First-principles data

WC predicts that VPt [Pm-3m] has a net moment of 1.0 μB/atom.
MACE-MPA-0 (machine-learned potential) gives Sc$_5$Ag$_4$Sn [P4/mmm] a lowest optical phonon at the zone centre (negative if imaginary) of 43.22 cm⁻¹.
DFT-PBEsol gives YZnPb [P6$_3$/mmc] ((11$\bar{2}$0) plane strained biaxially by -2.25%) a density of states within about 0.4 eV of the Fermi level of 0.206 states/eV per atom, an energy relative to the unstrained cell of 9.362 meV/atom and a mean in-plane stress, positive in tension of -2.958 GPa.
v2-sregTM gives In$_5$N$_2$Sb$_3$ [Imm2] (external pressure of 3 GPa) a theoretical band gap of 0.0 eV.
DFT-r2SCAN predicts that Hg$_2$CdSTe$_2$ [I$\bar{4}$m2] has a lowest optical phonon at the zone centre (negative if imaginary) of 17.90 cm⁻¹.
SevenNet-l3i5 (machine-learned potential) predicts that Ta$_2$RuCo [P4/mmm] (external pressure of 12 GPa) has a volume of 14 Å³/atom.
HSE06+D3(BJ) predicts that Zr2TiMoS8 [P-3m1] has a density of states within about 0.4 eV of the Fermi level of 0.129 states/eV per atom.
DFT-PBEsol gives Co3Ag6Sn2Bi [P3m1] an energy of formation of 0.2 eV/atom.
SevenNet-0 (machine-learned potential) predicts that TiWO4 [C2/m] has a volume of 14 Å³/atom.
rVV10 predicts that ordered MoTaS$_{1.5}$Te$_{2.5}$ [P3m1] has a volume of 24 Å³/atom.
DFT-PBEsol gives CuCdGe$_2$As$_4$ [I$\bar{4}$] a density of states within about 0.2 eV of the Fermi level of 0.442 states/eV per atom.
MACE-MPA-0 (machine-learned potential) gives MoRu$_6$Co [Cmm2] a volume of 14 Å³/atom.
WC gives AsNO [Cc] (fixed PNO cell) a hole mass (harmonic mean over directions) of 1.558 m_e.
DFT-PBEsol gives AgGaO2 [Pna21] (-0.5% biaxial strain in the (100) plane) a reflectance at 589 nm of 15.51 %, a refractive index at 589 nm of 2.213, an extinction coefficient at 589 nm of 0.392, a refractive index at 193 nm of 1.912 and an extinction coefficient at 193 nm of 0.718.
MACE-MPA-0 (machine-learned potential) gives Co$_3$PtAl$_4$ [Im$\bar{3}$m] a volume of 12 Å³/atom.
DFT-r2SCAN gives Ni3Ag3Sn2 [P4mm] (-3.6% biaxial strain in the (001) plane, other dimensions held) a mean distance to the nearest neighbour of 2.611 Å, a shortest distance from Ag to its first shell of neighbours of 2.676 Å and a longest distance from Ag to its first shell of neighbours of 2.988 Å.